## Ru(0001) slab with an ordered (2×2) overlayer of O adatoms in threefold hcp positions (¼ monolayer), F atom (bonded to 3 Ru of the surface) of reacted CF (split into CO (with O from the slab, on Ru) and F (on Ru)), coverage 0.99 per nm²
RPBE ΔSCF on r2SCAN+rVV10 geometries results
remark: not checked against measurements; other products may be lower
F 1s binding energy shift relative to F bonded to H in gas-phase HF (work function of the adsorbate-free surface added): -6.21 eV

## am-Al2O3 with a surface F concentration of 7.2 at./nm², F atom (bonded to 3 Al of the surface) of reacted HF (split into F (on Al) and H (on O)), coverage 0.90 per nm²
PBEsol ΔSCF on r2SCAN+rVV10 geometries results
remark: not checked against measurements; one small patch, and a learned potential made the glass; the surface is metastable, as it has a lower form; other products may be lower
F 1s core-level shift (CLS) from the line of F bound to H in gas-phase HF: -1.13 eV